Q: What does DFT (LDA) give for Zr2VIn (P4/mmm)?
A: The density of states within about 0.2 eV of the Fermi level is 1.149 states/eV per atom and the mean Fermi velocity is 2.622 10⁵ m/s.

Q: What does DFT (LDA) give for TiNb<sub>2</sub>Pt (P4<sub>2</sub>/mmc)?
A: The volume is 16.3 Å³/atom.